DFT results

1. amorphous InGaZnO4 (cooled at 3 K/ps), O atom (bonded to 1 Ga and 2 Zn; 2.75 Å from the defect) at interstitial H (charge +1; as a hydroxyl; nearest metals Zn at 2.6 Å, Ga at 2.6 Å, Zn at 2.7 Å, In at 2.8 Å and In at 3.2 Å): DFT-r2SCAN (remark: not checked against measurements; a learned potential made the glass; includes a lasting rearrangement of the glass; without the cell's charged background, about 0.2 eV higher per unit of positive charge; with the core hole its sign may differ) initial-state O 1s binding-energy shift (relative to its element's mean in the defect-free film) -0.16 eV, initial-state O 1s binding-energy shift (relative to the same atom without the defect) 0.28 eV